Computed values

| Crystal | System | Theory | Remark | Result |
|---|---|---|---|---|
| RuCp2 adsorbed on bare bixbyite Y2O3(111) | non-dissociative adsorption, θ = 0.52 nm⁻² | RPBE-D3//r²SCAN+rVV10 | not checked against measurements | adsorption energy E_ads (negative = exothermic) -1.00 eV |
| SiH2I2 on am-SiO2 with a surface Si-CH3 concentration of 4.1×10¹⁴ cm⁻² | non-dissociative adsorption, θ = 0.69 nm⁻² | rev-vdW-DF2//r²SCAN+rVV10 | not checked against measurements; one small patch, and a learned potential made the glass | adsorption energy E_ads (negative = exothermic) -0.49 eV |
| N2O adsorption on Si(100)-2×1 with a single F on each atom of every dimer | non-dissociative adsorption, θ = 0.85 nm⁻² | r²SCAN+rVV10 | not checked against measurements; at best metastable, as a reacted form is lower in r2SCAN+rVV10 | adsorption energy E_ads (negative = exothermic) -0.39 eV |
| Cl2 adsorbed on bare MgO(100) | coverage 0.71 per nm², intact | rev-vdW-DF2//r²SCAN+rVV10 | not checked against measurements | adsorption energy E_ads (negative = exothermic) -0.69 eV |
| cyclo[C(CHCH3)CHCHCHCH](ads) on Ru(10-11) | - | RPBE//rev-vdW-DF2 | the same calculation in rev-vdW-DF2 missed its lab check | E_ads (negative if bound) -1.92 eV; energy of formation from CH4(g) and H2(g) 7.11 eV |
| N2H4 adsorbate on Ir(111) with an existing adlayer of 1.2 C5H4Me per nm² | slab cell with a surface area of 1.61 nm² | optB88-vdW//rev-vdW-DF2 | the same calculation in rev-vdW-DF2 missed its lab check on clean surfaces | E_ads (negative if bound) -1.41 eV |
| SiMe3(NMe2) adsorbed on hydroxylated anatase TiO2(001), with 4.7 terminal OH per nm² | non-dissociative adsorption, θ = 0.78 nm⁻² | rev-vdW-DF2//r²SCAN+rVV10 | not checked against measurements; the real surface's reconstruction is left out; at best metastable, as a reacted form is lower in r2SCAN+rVV10 | adsorption energy E_ads (negative = exothermic) -0.73 eV |
| SiH2I2 on clean C54-TiSi2(001) | non-dissociative adsorption, θ = 0.64 nm⁻² | r²SCAN+rVV10 | not checked against measurements; the thin slab distorts; the surface is metastable, as it has a lower form; at best metastable, as a reacted form is lower in r2SCAN+rVV10 | adsorption energy E_ads (negative = exothermic) -1.37 eV |
| MoBr4 adsorbed on Si-terminated tetragonal MoSi2(112) | - | r²SCAN+rVV10//rev-vdW-DF2 | the same calculation in rev-vdW-DF2 missed its lab check | E_ads (negative if bound) -3.01 eV; ΔEf (vs. Mo(s), HBr(g), H2(g)) -4.24 eV |
| AlEt3 adsorbed on β-Si3N4(0001) with 6.0 F and 6.0 NH per nm² | coverage 0.67 per nm², intact | ωB97M-V//r²SCAN+rVV10 | not checked against measurements; counts from the monomer, though the vapour can be largely dimers; at best metastable, as a reacted form is lower in r2SCAN+rVV10 | adsorption energy E_ads (negative = exothermic) -0.95 eV |
| O3 adsorbed on hydroxylated β-Ga2O3(010), with 5.8 terminal OH and 5.8 bridging OH per nm² | coverage 0.73 per nm², intact | r²SCAN+rVV10 | not checked against measurements | adsorption energy E_ads (negative = exothermic) -0.57 eV |
| SiCl4(ads) on Mo5Si3(110) with Si termination | - | RPBE//rev-vdW-DF2 | the same calculation in rev-vdW-DF2 missed its lab check | E_ads (negative if bound) 0.22 eV; formation energy (gas-phase references: HCl, SiH4, H2) -2.53 eV |
| HfCp2Cl2 adsorbed on bare monoclinic WO3(001) | coverage 0.92 per nm², intact | RPBE-D3//r²SCAN+rVV10 | not checked against measurements; at best metastable, as a reacted form is lower in r2SCAN+rVV10 | adsorption energy E_ads (negative = exothermic) -0.99 eV |
| CHF3 adsorbed on Mo(110)-(2×1)-O with 0.5 ML O in threefold hollows | non-dissociative adsorption, θ = 0.89 nm⁻² | vdW-DF2 | not checked against measurements | adsorption energy E_ads (negative = exothermic) -0.29 eV |
| AlMe2Cl adsorbed on InP(100)-(2×2), ending in P dimers with one H each | non-dissociative adsorption, θ = 0.72 nm⁻² | RPBE-D3//r²SCAN+rVV10 | not checked against measurements; counts from the monomer, though the vapour can be largely dimers; at best metastable, as a reacted form is lower in r2SCAN+rVV10 | adsorption energy E_ads (negative = exothermic) -1.27 eV |
| Hf(NMe2)4 adsorbed on bare GaN(10-10) | non-dissociative adsorption, θ = 0.55 nm⁻² | HSE06-D3//r²SCAN+rVV10 | not checked against measurements | adsorption energy E_ads (negative = exothermic) -4.99 eV |
| Al(EtCp)Cl2 adsorbed on Al/Ni-terminated NiAl(110) | - | rev-vdW-DF2 | this method missed its lab check | E_ads (negative if bound) -1.73 eV; reaction energy to form it from solid aluminum and gaseous CH4, HCl and H2 2.99 eV |
| H2* on Si-terminated TiSi(210) (cell axes b < c < a) | - | RPBE//rev-vdW-DF2 | the same calculation in rev-vdW-DF2 missed its lab check | E_ads (negative if bound) -0.17 eV |
| SiClF3 adsorbed on Si-terminated TaSi2(10-12) | - | rev-vdW-DF2 | this method missed its lab check | E_ads (negative if bound) -0.28 eV; formation energy with HF(g), SiH4(g), HCl(g) and H2(g) as reference species -4.92 eV |
| SiH3(NiPr2)/fluorinated α-Al2O3(0001) (15.3 bridging F nm⁻²) | non-dissociative adsorption, θ = 0.73 nm⁻² | ωB97M-V//r²SCAN+rVV10 | not checked against measurements | adsorption energy E_ads (negative = exothermic) -0.50 eV |
| CHF3 adsorption complex on clean Co(0001) | non-dissociative adsorption, θ = 1.19 nm⁻² | vdW-DF2 | the same calculation in r2SCAN+rVV10 missed its lab check | adsorption energy E_ads (negative = exothermic) -0.17 eV |
| HNEt2 adsorbed on bare NiSi(010), in the setting Pnma, whose b is the shortest axis | coverage 0.89 per nm², intact | rev-vdW-DF2 | not checked against measurements; may include a relaxation of the slab itself; the thin slab distorts; the surface is metastable, as it has a lower form | adsorption energy E_ads (negative = exothermic) -1.62 eV |
| HF adsorbed on H-terminated 4H-SiC(0001), with one H on each top Si atom | non-dissociative adsorption, θ = 1.02 nm⁻² | ωB97M-V//r²SCAN+rVV10 | not checked against measurements | adsorption energy E_ads (negative = exothermic) -0.09 eV |
| CH3CH(CH3)CH3* on the Mo/N-terminated β-Mo2N(001) surface | - | r²SCAN+rVV10//rev-vdW-DF2 | the same calculation in rev-vdW-DF2 missed its lab check | E_ads (negative if bound) -0.67 eV; energy of formation from CH4(g) and H2(g) 1.49 eV |
| InMe3 adsorbed on fluorinated monoclinic HfO2(001), with 7.6 bridging F per nm² | coverage 0.95 per nm², intact | r²SCAN+rVV10 | not checked against measurements; one of several forms of this termination; the surface is metastable, as it has a lower form | adsorption energy E_ads (negative = exothermic) -1.23 eV |
| Hf(OiPr)4 adsorbed on bare Cu2O(111) | non-dissociative adsorption, θ = 0.81 nm⁻² | ωB97M-V//r²SCAN+rVV10 | not checked against measurements; counts from the monomer, though the vapour can be largely dimers | adsorption energy E_ads (negative = exothermic) -4.41 eV |
| MoCl5 adsorbed on a-Si2N2O (1.7 NH2 nm⁻², 3.4 OH nm⁻², 3.4 NH nm⁻²) | non-dissociative adsorption, θ = 0.85 nm⁻² | r²SCAN+rVV10 | not checked against measurements; one small patch, and a learned potential made the glass; the surface is metastable, as it has a lower form; a bond of the surface opens | adsorption energy E_ads (negative = exothermic) -1.47 eV |
| AlCpCl2 adsorbed on Al-terminated RuAl(100) | - | RPBE//rev-vdW-DF2 | the same calculation in rev-vdW-DF2 missed its lab check | E_ads (negative if bound) -1.23 eV; reaction energy to form it from solid aluminum and gaseous CH4, HCl and H2 3.19 eV |
| AlCl3 on the hydroxylated (001) facet of monoclinic-phase ZrO2 bearing 7.5 bridging OH nm⁻² | non-dissociative adsorption, θ = 0.93 nm⁻² | rev-vdW-DF2//r²SCAN+rVV10 | not checked against measurements; counts from the monomer, though the vapour can be largely dimers | adsorption energy E_ads (negative = exothermic) -2.41 eV |
| Cl-precovered Rh(111) (2.5 Cl per nm²) with adsorbed RhCl(PF3)2 | slab cell with a surface area of 1.57 nm² | r²SCAN+rVV10//rev-vdW-DF2 | the same calculation in rev-vdW-DF2 missed its lab check on clean surfaces; it may split as it lands; the slab's lower magnetic state isn't used | E_ads (negative if bound) -3.70 eV; shift in adsorption energy vs. the clean surface (positive if weaker) 0.16 eV |
| H2S adsorbed on the clean ZrN(100) surface | non-dissociative adsorption, θ = 0.73 nm⁻² | rev-vdW-DF2 | the same calculation in r2SCAN+rVV10 missed its lab check; the program warned about an electronic state; at best metastable, as a reacted form is lower in r2SCAN+rVV10 | adsorption energy E_ads (negative = exothermic) -0.61 eV |
| SiHMe3 adsorbed on AlN(0001), with NH2 on three in four of the top Al atoms and NH3 on the rest | non-dissociative adsorption, θ = 1.00 nm⁻² | RPBE-D3//r²SCAN+rVV10 | not checked against measurements; the slab has an unscreened polarization field | adsorption energy E_ads (negative = exothermic) -0.40 eV |